{"compound": "Pb3SnO", "space_group": "Pm-3m", "method": "GGA-PBEsol", "volume [Å3/atom]": 25.0}